First-principles data

We ran rev-vdW-DF2 on the reaction Ru(MeCp)2* → Ru(MeCp)* + (MeCp)* on Ru(0001) precovered with 10.1 H per nm² (A = 1.59 nm²) (remark: this method missed its lab check on clean surfaces' barriers; the search may have missed a lower arrangement of the layer; the clean surface was searched harder than the layer; DFT didn't follow the whole path; the clean surface's value is doubtful) and found that its energy of the transition state less that on the clean surface, both relative to the gas is 0.40 eV.

When an O vacancy with added 2 H near the interface of amorphous HfO2 on amorphous SiO2 (0.8 Å into the amorphous SiO2 from interface 1) is calculated with TASK (remark: one site in one model; shallow levels aren't counted; the passivant doesn't stay bonded at the defect), the stable charge with the Fermi level at the VBM of amorphous HfO2 is 4 e and the stable charge with the Fermi level at the CBM of amorphous HfO2 is 0.00 e.

When the reaction Al(C2H5)2(EtCp)* → Al(C2H5)2* + (EtCp)* on Al-terminated Ni2Al3(10-11) is calculated with optB88-vdW//rev-vdW-DF2 (remark: the same calculation in rev-vdW-DF2 missed its lab check; an adsorbate's ring lies on the surface, and has nearly left its metal), the activation barrier from the adsorbed reactant is 0.00 eV.

We ran r²SCAN on an In atom (with a share of the trapped electrons; neighbours O at 2.11, 2.12 and 2.13 Å; nearest metal Ga at 2.62 Å; 5.15 Å from the defect) at an O vacancy holding one H (charge -1; as H on metal; the missing O was bonded to 3 Ga; nearest metals Ga at 1.8 Å, Ga at 1.8 Å, Ga at 2.6 Å, Ga at 3.4 Å and Ga at 3.5 Å) in amorphous InGaO_x (In/Ga = 1/5) (remark: such values missed their lab check, which had only other elements; a learned potential made the glass; metals trap two of the electrons, and in HSE06 such forms are almost never as stable as charge +1; includes a lasting rearrangement of the glass) and found that its quadrupole coupling C_Q of ¹¹⁵In is -281 MHz and its field-gradient asymmetry η is 0.40.

When interstitial B in Ta2N in P-31m (another low site, B takes a site of N and pushes that atom out, B next to 6 Ta and 1 N, host N displaced off the lattice sites, 0.13 Å from the nearest ideal N site) is calculated with r²SCAN, the vibrational energy ħω of B in the fixed host (lowest of three modes) is 90 meV, the vibrational energy ħω of B in the fixed host (middle of three modes) is 90 meV and the vibrational energy ħω of B in the fixed host (highest of three modes) is 95 meV.

When the silicon–tantalum complex (Si_Hf–Ta_Hf) in HfZrO4 in Pc, #7 (polar orthorhombic phase, Hf and Zr in alternate (001) planes, charge +1, C1 symmetry, local vibrational mode: the highest of 3, mainly a stretch of O-Si) is calculated with PBEsol at r2SCAN's lattice (remark: its lab check passed, but had no case like this), the harmonic wavenumber is 844 cm-1.

When lanthanum-doped tetragonal ZrO2 (space group P42/nmc) with La on 12.5% of its cation sites and compensating vacancies on 3.12% of its O sites (εxx = εyy = +2% referred to the polar phase's (001) plane, this phase's own lowest-energy orientation, one SQS realization, Zr28La4O62) is calculated with PBEsol (remark: the same calculation in r2SCAN+rVV10 missed its lab check; the polar phase is strongly distorted; the tetragonal cell is distorted, and is tetragonal only on average), the energy relative to the polar Pca21 film is -28.9 meV per formula unit.

When the reaction Al(C2H5)3* → Al(C2H5)2* + C2H5* on Al/Ir-terminated IrAl(110) precovered with 3.9 C2H5 per nm² (A = 1.02 nm²) is calculated with harmonic transition-state theory on optB88-vdW//rev-vdW-DF2 (remark: the same calculation in rev-vdW-DF2 missed its lab check on clean surfaces' barriers; an adsorbed state may be short-lived; it may split as it lands; may be too fast, as any rise to the separated fragments isn't counted), the log10 of the forward rate constant in s⁻¹ (200 °C) is 8.8, the log10 of the forward rate constant in s⁻¹ (300 °C) is 9.4 and the log10 of the forward rate constant in s⁻¹ (400 °C) is 9.8.

When vacancy-mediated migration of vanadium in Ti3SiC2 in P6_3/mmc, #194 (replacing silicon, with a silicon-site vacancy as its partner) is calculated with PBEsol on r2SCAN geometries (remark: the same calculation in r2SCAN missed its lab check), the activation energy of diffusion at a fixed vacancy concentration is 0.91 eV.

We ran RPBE on rescaled r2SCAN geometries on an interstitial iodine atom (I_i) in HfN in Fm-3m, #225 (kick-out configuration with I on the N site, in equilibrium with 1 bar HI and 1 bar H2, provided no compound precipitates) (remark: not checked against measurements; the lowest interstitial has a host atom off its site, which may take a high barrier to reach; the small cell strains the interstitial, raising its energy) and found that its log10 of the solubility in I atoms per host atom (100 °C) is -190.0, its log10 of the solubility in I atoms per host atom (400 °C) is -107.5 and its log10 of the solubility in I atoms per host atom (800 °C) is -69.2.

When Sr+Hf co-substituted GaN in the zinc blende structure (cation site fractions: Sr 12.5%, Hf 12.5%) (cell and ions relaxed to zero stress, single Ga36Sr6Hf6N48 SQS cell) is calculated with r²SCAN (remark: not checked against measurements), the lattice constant a is 4.682 Å.

We ran r²SCAN on an O atom (neighbours Zn at 1.96 Å (which has 3 O), Zn at 2.02 Å (4 O), In at 2.19 Å (6 O), Ga at 2.23 Å (6 O), In at 2.37 Å (4 O); 3.15 Å from the defect) at an O vacancy with one H 3.1 Å away (charge 0; as H on metal; the missing O was bonded to 2 Ga and 1 Zn; the metals nearest to the vacant site are In at 1.9 Å, Zn at 2.2 Å, Ga at 2.7 Å, In at 3.0 Å and Ga at 3.1 Å) in amorphous In-Ga-Zn-O (In:Ga:Zn = 1:1:2) (remark: not checked against measurements; a learned potential made the glass; it may ionize in a larger cell; this form is never the stable one in HSE06) and found that its isotropic ¹⁷O hyperfine coupling is -98.0 MHz, its principal ¹⁷O hyperfine value (smallest in size) is -81.0 MHz, its principal ¹⁷O hyperfine value (middle in size) is -82.0 MHz and its principal ¹⁷O hyperfine value (largest in size) is -132 MHz.

When NH* → H* + N* on Al-terminated NiAl(100) is calculated with RPBE//rev-vdW-DF2 (remark: not checked against measurements), the reaction energy (each species adsorbed separately) is -0.13 eV.

We ran r2SCAN+rVV10//rev-vdW-DF2 on the CH3C(O)CHCCCH* + O* → CH2C(O)CHCCCH* + OH* step on the (100) surface of Rh (remark: the same calculation in rev-vdW-DF2 missed its lab check) and found that its activation barrier from the separately adsorbed reactants is 0.89 eV.

When wurtzite GaN co-doped with Sr (25% of cation sites) and Ti (25% of cation sites) (zero stress, single Ga24Sr12Ti12N48 SQS, monodomain state) is calculated with HSE06 (remark: the same calculation in r2SCAN+rVV10 missed its lab check), the piezoelectric constant d33 is 8.7 pm/V, the piezoelectric constant d31 is -3.5 pm/V, the piezoelectric constant d15 is -3.8 pm/V and the piezoelectric constant d33,f of a clamped film (along c) is 5.36 pm/V.

We ran HSE06 on r2SCAN geometries on He_i at the 30° Shockley partial in Si in Fd-3m, #227 (Burgers vector 1/6⟨112⟩, line along ⟨110⟩, glide plane (111), core structure: glide set, with its core atoms paired along the line, one defect per 15.4 Å of line) (remark: not checked against measurements) and found that its most stable charge state (at the core, Fermi level at mid-gap) is 0.00 e and its most stable charge state (in the bulk, Fermi level at mid-gap) is 0.00 e.

When strained SiO2 etching by H2F3⁻(aq) (ring cluster Si(OH)2O(SiH2O), Si-O bond broken at Si(OH)2-O) (3 added explicit waters, c(etchant) = 1 mol/L, along the associative path) is calculated with PBE0-D3(BJ)/SMD//B3LYP-D4 (remark: this method missed its lab check; the change with temperature is unreliable), the log10 of the Eyring rate per bond in s⁻¹ (80 °C, 1 mol/L of etchant) is 7.5.

When the insertion reaction VCl4 + SiF2 → V(SiClF2)Cl3 in the gas phase is calculated with transition-state theory with Eckart tunneling on PBE0-D3(BJ)//ωB97X-D3(BJ) (remark: the same calculation in ωB97M-V missed its lab check on rates; overstated, as the saddle lies below the reactants; may be far slower at low pressure), the log10 of the rate constant in cm³ molecule⁻¹ s⁻¹ (100 °C, high-pressure limit) is -12.7, the log10 of the rate constant in cm³ molecule⁻¹ s⁻¹ (200 °C, high-pressure limit) is -12.9, the log10 of the rate constant in cm³ molecule⁻¹ s⁻¹ (300 °C, high-pressure limit) is -13.0 and the log10 of the rate constant in cm³ molecule⁻¹ s⁻¹ (400 °C, high-pressure limit) is -13.1.

We ran PBEsol on r2SCAN+rVV10 geometries on t-PbZr0.5Ti0.5O3(001) (space group P4mm) between TiN(001) electrodes in short circuit (16 cation planes thick, ending in (Zr,Ti)O2 below and PbO above, ordered alloy, rock-salt TiN strained to fit the film, abrupt single-domain model, at the top electrode) (remark: the same calculation in r2SCAN+rVV10 missed its lab check; the electrode is strained by up to 5.5%; sensitive to spin; a band edge may be pinned at the Fermi level; carriers spilled into the film in r2SCAN+rVV10, so barriers and fields reflect a pinned band edge, not the interface; electrons in the film probably pin an interface's barrier; includes any change in the interface's bonding) and found that its change in the electron barrier on polarization switching (pointing away from the electrode minus toward it) is -0.21 eV.

When gaseous RuHCl2I(CO)2 is calculated with r2SCAN-D4//ωB97X-D3(BJ), the energy of the triplet relative to the singlet is 33.5 kJ/mol.

We ran r2SCAN ΔSCF on a W atom (bonded to 2 O at 2.02 to 2.10 Å and 7 W at 2.67 to 3.20 Å; bonded to the added O; in the electrode's outer plane) at interstitial O (1.3 Å outside the electrode's outer plane) in a stack of amorphous Al2O3 film with W(110) top and bottom electrodes and 6.2 × 10¹⁴ cm⁻² of extra oxygen (remark: atoms' shifts narrowly missed their lab check; one small model of the interface; the stack has a lower, rebuilt form) and found that its core-level W 4f7/2 binding energy (from the Fermi level, calibrated to one measured line) is 31.49 eV and its core-level W 4f binding-energy shift (relative to the mean line inside the electrode without the defect) is 0.38 eV.

When the aqueous ligand exchange reaction [TiO(OH)4]²⁻ + C6H6O3 → [TiO(C6H5O3)(OH)3]²⁻ + H2O (ligand, in any protonation state: maltolate) is calculated with ωB97M-V/SMD//B3LYP-D4 with 12 explicit outer waters (remark: not checked against measurements, and ωB97M-V/SMD's mean absolute error on binding constants is 2.5 log units), the log10 of the equilibrium constant at 25 °C is 5.9 and the standard Gibbs energy of reaction at 25 °C is -33.7 kJ/mol.

When the reaction Hf-O + HBr → Hf-Br + H-O of one molecule with one Hf-O bond in amorphous phase of HfAl2O5 (site: 2.07 Å Hf–O bond (typical), attacked Hf CN 7 (O), leaving O with 1 Al and 2 Hf neighbours at 109° and 114° to the bond, end point of the reaction) is calculated with r2SCAN+rVV10 (remark: a learned potential made the glass; other bonds change too; the molecule splits at another bond first; the attacked bond doesn't fully break), the Bader charge of the attacked Hf is 2.61 e, the Bader charge of the leaving O is -1.43 e, the Bader charge of the molecule's Br is -0.62 e and the Bader charge of the transferred H is 0.66 e.

We ran r²SCAN on an O atom (bonded to 1 Ga and 3 Zn; 3.93 Å from the defect) at an O vacancy holding one H (charge -1; as H on metal; the missing O was bonded to 1 Ga and 3 Zn; nearest metals Ga at 1.6 Å, Zn at 1.7 Å, Zn at 2.1 Å, Zn at 2.2 Å and Zn at 3.0 Å) in amorphous GaZnO_x (Ga/Zn = 1/5) (remark: such values missed their lab check; a learned potential made the glass; it may ionize in a larger cell; metals trap two of the electrons, and in HSE06 such forms are almost never as stable as charge +1) and found that its quadrupole coupling C_Q of ¹⁷O is -3.68 MHz and its field-gradient asymmetry η is 0.75.

When an osmium substitutional on aluminum (Os_Al) in w-AlN (charge 0, spin 1/2, about Cs symmetry, nucleus: Al with 4 N at 1.88 to 1.91 Å, 3.25 Å from the atom with the most spin) is calculated with HSE06, the quadrupole coupling eQVzz/h of ²⁷Al is 3.26 MHz, the field-gradient asymmetry η is 0.46, the net spin on the atom (in its Voronoi cell) is 0.004 electrons, the net s spin on the atom (in its PAW sphere) is 0.001 electrons, the net p spin on the atom (in its PAW sphere) is 0.001 electrons and the net d spin on the atom (in its PAW sphere) is 0.001 electrons.

We ran PBEsol on HSE06 geometries on a beryllium substitutional on aluminum (Be_Al) in α-Al2O3 (charge 0, spin 1/2, about C1 symmetry, nucleus: Al with 6 O at 1.82 to 1.97 Å, 1.87 Å from the atom with the most spin) and found that its quadrupole coupling eQVzz/h of ²⁷Al is -2.36 MHz and its net spin on the atom (in its Voronoi cell) is -0.004 electrons.

We ran one-shot HSE06 on r2SCAN+rVV10 orbitals and geometries on an unsupported (-111) nanosheet comprising 6 cationic layers of m-Hf0.5Zr0.5O2 (P21/c) (Hf/Zr alternating planes, bare surfaces, 1 Ca_Hf and 1 V_O per 44 Å² cell, dopants in the central layers) (remark: not checked against measurements) and found that its solution energy (taking up rock-salt CaO and giving off monoclinic HfO2) is 1.389 eV per Ca.

When the reaction O-H* + SiH3Cl → O-SiH3* + HCl (first ligand exchange) on α-cristobalite SiO2(101) at a hydroxyl coverage of 4.9 nm⁻² (one OH per silanol Si) (simulation cell of area 1.63 nm²) is calculated with r2SCAN+rVV10 (remark: this method missed its lab check on barriers), the activation barrier (from the adsorbed state) is 0.77 eV, the transition-state energy (relative to the separated reactants) is 0.39 eV, the reverse barrier (from the adsorbed products) is 0.73 eV and the overall barrier (largest rise from any state to a later one, desorption included) is 0.77 eV.

We ran LDA on r2SCAN+rVV10 geometries on a free-standing (001) slab of polar orthorhombic (Pca21) ZrO2 with 6 cation layers (polar axis along c, N substituted for O on the positive face and F for O on the negative face, 1 of each per 27 Å² cell) (remark: not checked against measurements; rough, as the bare film leaves this phase) and found that its energy change from the bare film (per pair of charges put on the faces, taking up HF and NH3 and giving off H2O, negative if favorable) is 1.835 eV.

When an In atom (bonded to 5 O and 1 H; to 6 O without the defect; 1.90 Å from the defect) at an O vacancy holding one H (charge +1; as H on metal; the missing O was bonded to 2 In and 1 Zn; nearest metals Zn at 1.9 Å, In at 2.2 Å, In at 2.6 Å, Zn at 2.7 Å and In at 3.3 Å) in amorphous InZnO_x (In/Zn = 5/1) is calculated with r²SCAN (remark: not checked against measurements; a learned potential made the glass; includes a lasting rearrangement of the glass; without the cell's charged background, about 0.2 eV higher per unit of positive charge; with the core hole its sign may differ), the initial-state In 1s binding-energy shift (relative to its element's mean in the defect-free film) is 0.08 eV and the initial-state In 1s binding-energy shift (relative to the same atom without the defect) is 0.01 eV.

When an N vacancy near the interface of Si3N4 on the polar faces of GaN (2.2 Å into the amorphous Si3N4 from interface 2, the N face, (000-1), of GaN against Si3N4, at a site bonded to 3 Si, Fermi level at the VBM of GaN, against N2 molecules) is calculated with HSE06 (remark: one site in one model; its rebonding leaves an atom further out short of a bond; not converged with the cell's size; not checked against measurements), the formation energy (charge +2) is -2.34 eV.

We ran PBEsol on the band of the antisymmetric N-C stretch of CH2 bonded to C and N (mixed with the rock of CH3 bonded to C; one mode per cell) at the reacting site before the step O-H* + O-SiH2(NEt2)* → (O)2SiH2* + HNEt2 (earlier: SiH2(NEt2)2 binds at O-H and loses NEt2 as HNEt2) on amorphous InGaZnO4 with 6.9 OH per nm² (1.2 nm² cell) (remark: not checked against measurements; one small patch, and a learned potential made the glass) and found that its infrared intensity (per cell, field normal to the surface) is 1.1 km/mol.